Calculated properties

W substituting for Al at the (211) twin boundary in θ-CuAl2, 1.36 solute atoms per nm² | DFT-r2SCAN (remark: may include another fault beside the boundary) | shortest W-Al distance 2.60 Å | shortest W-Cu distance 2.72 Å | Bader charge of the W solute -1.52 e | expansion normal to the boundary, relative to the clean one 0.01 Å